Simulation summary

amorphous indium gallium zinc oxide with an atomic ratio of In:Ga:Zn = 3:1:1, 12 O atoms (those within 4 Å of the defect) at an O vacancy holding one H (charge +1; as H on metal; the missing O was bonded to 3 In and 1 Ga; nearest metals Ga at 1.7 Å, In at 2.3 Å, In at 2.6 Å, In at 2.7 Å and In at 3.3 Å)
functional: r2SCAN meta-GGA
remark: not checked against measurements; a learned potential made the glass; without the cell's charged background, about 0.2 eV higher per unit of positive charge
initial-state contribution to the mean oxygen 1s binding-energy shift from the same atoms in the absence of the defect: -0.04 eV

the reaction CFC(O)O* → CC(O)O* + F* on Ir(111)
functional: RPBE//rev-vdW-DF2
activation energy (E_a) relative to the adsorbed reactant state: 0.59 eV

structurally rearranged OH-functionalized amorphous InGaZnO₄ that has adsorbed 6.9 HF molecules per square nanometer, removal of one surface atom as H2O(g), periodic surface cell, 1.16 nm² in area
functional: HSE06//r2SCAN+rVV10
remark: not checked against measurements; a rebuilt layer, which a real surface needn't reach; an upper bound; one patch of a glass that a learned potential made
energy cost of removal at the easiest site found, with any ligands abstracted from the surface: 0.83 eV

the reaction N2H4* → 2 NH2* on Ru(0001) precovered with 1.9 (Cp) per nm², 1.59 nm² cell
functional: r2SCAN+rVV10//rev-vdW-DF2
remark: the same calculation in rev-vdW-DF2 missed its lab check on clean surfaces' barriers; any barrier to entering the layer is left out
transition-state level on the energy profile, with the gas-phase reactant as zero: -1.04 eV

PH3 adsorbed on Si-terminated MnP-type RhSi(011) (axes b < a < c)
functional: detailed balance with unit sticking on RPBE//rev-vdW-DF2
remark: the same calculation in rev-vdW-DF2 missed its lab check on binding energies
log10 of the desorption rate constant in s⁻¹ at 200 °C: 11.2
log10 of the desorption rate constant in s⁻¹ at 300 °C: 12.0
log10 of the desorption rate constant in s⁻¹ at 400 °C: 12.5

AlN(10-10), with one NH2 on each top Al and one H on each top N, band of the Al-N stretch of NH2 bonded to Al and Hf (one mode per cell) at the reacting site after the step N-H* + Hf(NEtMe)4 → N-Hf(NEtMe)3* + HNEtMe, 0.9 nm² cell
functional: r2SCAN+rVV10
remark: noisy force constants; the product may have lower forms
longitudinal interatomic force constant (Cartesian IFC) of the bond: 11.4 eV/Å²
relative contribution of the named vibration to the band: 53 %

unimolecular decomposition of SiH₂I(g) to SiHI(g) and H(g)
functional: r2SCAN-D4//ωB97X-D3(BJ)
remark: not checked against measurements
dissociation energy at 0 K: 2.72 eV

wurtzite Al₀.₇₅Sc₀.₂₅N carrying Si on the cation sublattice at 4.17% site occupancy and C on the anion sublattice at 4.17% site occupancy, cell and ions relaxed to zero stress, single Al₃₄Sc₁₂Si₂C₂N₄₆ SQS cell
functional: r2SCAN+rVV10
remark: this method missed its lab check
k_t^2: 17.8 %

CH on Se's site in free-standing monolayer 2H-WSe2
functional: r2SCAN+rVV10
remark: depends on the cell's size; not checked against measurements
formation energy when neutral (from graphite, H2 gas and solid Se): 2.05 eV

amorphous indium gallium zinc oxide with an atomic ratio of In:Ga:Zn = 1:3:2, O atom (bonded to 2 Ga and 1 Zn; 3.71 Å from the defect) at an O vacancy holding one H (charge -1; as H on metal; the missing O was bonded to 1 In and 2 Ga; nearest metals Ga at 1.8 Å, Ga at 2.0 Å, Ga at 2.8 Å, In at 3.0 Å and Zn at 3.3 Å)
functional: r2SCAN meta-GGA
remark: such values missed their lab check; a learned potential made the glass; metals trap two of the electrons, and in HSE06 such forms are almost never as stable as charge +1; includes a lasting rearrangement of the glass
¹⁷O quadrupole coupling constant (C_Q): 5.17 MHz
electric field gradient asymmetry parameter: 0.36

SiCl3I adsorbed on Si-terminated tetragonal WSi2(112)
functional: rev-vdW-DF2
remark: this method missed its lab check
ΔE_ads (negative for stable adsorption): -0.52 eV
E_f (vs. HCl(g), SiH₄(g), HI(g), H₂(g)): -3.52 eV

TiTaN₂ (I4₁/amd, #141), titanium-site aluminum (AlTi), chemically ordered alloy
functional: r2SCAN meta-GGA
remark: not checked against measurements
defect formation energy of dissolved Al, chemical potentials fixed by bulk Al and bulk Ti: 1.42 eV

CO adsorbed on Si-terminated NiSi2(111)
functional: RPBE//rev-vdW-DF2
remark: the same calculation in rev-vdW-DF2 missed its lab check
ΔE_ads (negative for stable adsorption): 0.03 eV
formation energy relative to CH₄(g), H₂O(g) and H₂(g): 2.75 eV

slab model of the monoclinic Hf₀.₅Zr₀.₅O₂ (1̄11) surface (P21/c, free-standing, 2 cation layers), interleaved Hf and Zr planes, top and bottom surfaces each with 4 H₂O adsorbed per 44 Å² cell
functional: HSE06 on r2SCAN+rVV10 geometries
remark: not checked against measurements; some molecules are loosely bound and turn easily; sensitive to the arrangement of H; the k-mesh can miss a band edge
electron affinity measured from the bulk E_C to the mean of the two surface vacuum levels: 0.80 eV

zinc-blende GeSi (F-43m), interstitial Fe, ordered model, neutral, 2 unpaired electrons, 1e20 defects/cm³
functional: PBEsol (partly with r2SCAN force constants) + T-matrix and Boltzmann transport
remark: the same calculation in r2SCAN missed its lab check; leaves out scattering by the defect's spin or reorientation; from a small supercell, whose images affect the defect strongly; the real, disordered material conducts heat much less well
lattice thermal conductivity at 300 K with defect scattering from force-constant changes only (defect mass neglected): 81.3 W/mK

gas-phase dissociative ionization e⁻ + Ir(iPr-amd) → Ir⁺ + iPr-amd + 2 e⁻, iPr-amd: N,N'-diisopropylacetamidinato
functional: r2SCAN-D4//ωB97X-D3(BJ)
remark: not checked against measurements; a ground state's spin is unsure
thermochemical threshold E_th(0 K): 12.04 eV

interstitial H in amorphous In-Zn oxide (In:Zn = 1:2)
functional: r2SCAN meta-GGA
remark: a learned potential made the glass; not checked against measurements; the RPA puts such levels lower in energy
SD over samples of ε(+1/-1) (most stable site for each charge, hydride only at q = -1): 0.10 eV

NiAl (Pm3̄m, #221), Pt on Al's site at the antiphase boundary on (112), 1/2[111̄] translation across the fault plane
functional: PBEsol on r2SCAN geometries
remark: not checked against measurements; may be too low, as whole planes slid
segregation energy at the site closest to the fault plane (negative = bound): -0.708 eV

amorphous In-Zn oxide (In:Zn = 2:1), O atom (bonded to 2 In and 1 Zn at 1.99 to 2.11 Å), defect-free, quenched sample 2
functional: LAK on r2SCAN geometries
remark: such values missed their lab check; a learned potential made the glass
¹⁷O quadrupole coupling constant (C_Q): 4.91 MHz

diamond (C), substitutional tin impurity (SnC), neutral, defect concentration 1 × 10²⁰ cm⁻³
functional: HSE06 (partly with r2SCAN force constants) + T-matrix and Boltzmann transport
remark: the same calculation in r2SCAN missed its lab check; from a small supercell, whose images affect the defect strongly
lattice thermal conductivity reduction at 300 K: 81 %
increase in thermal resistivity at 300 K: 1.6 m K/kW

HfRhGe (Pnma), r2SCAN structure, axes b < a < c
functional: PBEsol + Boltzmann transport with a constant mean free path
remark: the same calculation in r2SCAN missed its lab check
ordinary Hall coefficient R_0 at 295 K in a weak field parallel to a (negative for electron-like carriers): -0.930 ×10⁻¹⁰ m³/C
ordinary low-field Hall coefficient R_H for B ∥ b at 295 K (negative for electrons): 1.96 ×10⁻¹⁰ m³/C
weak-field ordinary Hall constant at 295 K for a c-axis field (positive if hole-like): 1.55 ×10⁻¹⁰ m³/C
ordinary Hall effect (OHE) coefficient averaged over orientations at 295 K (weak field, negative for electrons): 0.861 ×10⁻¹⁰ m³/C

clean (110) facet of Mo, MoCl5 adsorbed on a full inhibitor layer of imidazole (bound by imidazole → C3H3N2* + ½ H2; 5.9 per nm²), 1.54 nm² of surface per supercell
functional: r2SCAN+rVV10
remark: the adsorbed precursor is ionized, so this holds only at about one per cell
shortest chlorine–hydrogen distance, from the molecule to an inhibitor: 2.44 Å
z(Mo, precursor) − z(top heavy atom, undisturbed layer): 2.1 Å
Bader net charge of the adsorbate: -1.47 e

slab model of the monoclinic ZrO₂ (1̄11) surface (P21/c, free-standing, 5 cation layers), with 1 × (3 O → 2 N) substitution on each surface per 44 Å² cell
functional: PBEsol on r2SCAN+rVV10 geometries
remark: not checked against measurements
specific surface energy (mean of both faces, relative to the crystal and free NH3 and H2O at 0 K): 2.82 J/m^2
relative energy ΔE with the bulk m-phase (P21/c) and isolated NH₃ and H₂O at 0 K as reference states: 780.7 meV per cation
reaction energy per 3 O replaced by 2 N in the bare film, consuming NH₃ and releasing H₂O (negative if favorable): 4.810 eV
absolute vacuum-level difference between the two surfaces: 0.00 eV

[Ru(NH₃)(H₂O)₅]³⁺(aq), octahedral, one unpaired electron
functional: B3LYP-D4/C-PCM with no outer waters
length of the O–H bond to the most positive H atom: 0.975 Å
zero-point vibrational energy: 444.2 kJ mol⁻¹
CN of Ru: 6

bare W(110) versus amorphous Si₃N₄ with 4.3 NH₂ and 4.3 NH per nm², initial uptake of MoCl5 after the inhibitor benzotriazole (100 Pa; a layer with a one-molecule gap in each cell wherever it stays), under 10 Pa of precursor
functional: transition-state theory on rev-vdW-DF2//r2SCAN+rVV10 (no better than guessing on published processes)
remark: this method missed its lab check on sticking probabilities; first steps on ideal surfaces, not a film's selectivity; one patch of a glass that a learned potential made; the slab has a lower form; this approach missed its lab check on selectivity; uptake on Si3N4 is rough; uptake on W(110) may be too high
log10 of the relative uptake rate on W(110) versus Si₃N₄ at 250 °C: 1.5
log10 of the relative uptake rate on W(110) versus Si₃N₄ at 400 °C: 2.2
log10 of the relative uptake rate on W(110) versus Si₃N₄ at 550 °C: 2.8

Cu at the Σ5 (210)[001] symmetric tilt grain boundary in fcc Rh, substituting for Rh 3.6 Å from the boundary plane, one solute atom per 0.81 nm²
functional: r2SCAN meta-GGA
remark: this method missed its lab check
solute binding energy relative to a substitutional site in bulk Rh, negative if bound: -0.13 eV

substitutional W at the Co site 0.2 Å below the Al/Co-terminated CoAl(110) surface
functional: r2SCAN+rVV10 on rescaled rev-vdW-DF2 geometries
remark: the same calculation in rev-vdW-DF2 missed its lab check on pure metals; the slab may have a lower magnetic state
formation energy of substitutional W on the Co site, referenced to solid W and ferromagnetic solid Co: 2.12 eV
energy change on moving the impurity to this site from an equivalent site 4.1 Å below the surface: -1.15 eV

h-BN (P6₃/mmc, #194), fluorine interstitial (Fᵢ)
functional: r2SCAN+rVV10 with HSE06 band edges + a polaron self-interaction correction
remark: a lower state may be missing; such peaks were too low in GaN
luminescence peak if a centre of charge 0 captures an electron radiatively: 3.09 eV

initially bare Si(100), with buckled dimers (p(2×2)), after adsorbing 0.8 HCl per nm², 1.18 nm² cell
functional: r2SCAN+rVV10
remark: from a provisional projection
initial-state average ICOHP of the back bonds to Si left unbroken, for surface Si that gains 1 added Cl neighbours: -5.75 eV
avg. ICOHP (Si–Si back bonds, intact), after modification, surface Si bound to 1 added Cl: -5.28 eV

monoclinic P21/c ZrO₂ co-doped with Y (6.25%) and Nb (6.25%) on the cation sublattice, 0% biaxial strain relative to the polar phase's (001) plane, lowest-energy orientation for this phase, one Zr₂₈Y₂Nb₂O₆₄ SQS cell
functional: r2SCAN+rVV10
angle between the a and c axes of the monoclinic cell (β): 98.5 °
crystal volume per cation-sublattice site: 34.88 Å^3
mean in-plane stress (tensile positive): -0.7 GPa

(0001)-oriented wurtzite AlN between shorted (111)-oriented iridium electrodes, 8 cation planes thick, fcc Ir strained to fit the film, abrupt single-domain model, at the interface that the polarization points away from
functional: r2SCAN+rVV10
remark: not checked against measurements
N(film)–Ir(electrode) contacts per unit interface area: 12.0 per nm²
closest N(film)···Ir(electrode) contact: 2.20 Å
average N(film)–Ir(electrode) contact distance: 2.20 Å
Al(film)–Ir(electrode) contacts per unit interface area: 12.0 per nm²
closest Al(film)···Ir(electrode) contact: 2.80 Å
average Al(film)–Ir(electrode) contact distance: 2.80 Å

amorphous indium gallium zinc oxide with an atomic ratio of In:Ga:Zn = 2:1:2, O atom (bonded to 2 In and 2 Zn at 2.01 to 2.23 Å), non-defective cell, melt-quench realization 2
functional: r2SCAN meta-GGA
remark: such values missed their lab check; a learned potential made the glass
¹⁷O quadrupole coupling constant (C_Q): -3.10 MHz
electric field gradient asymmetry parameter: 0.46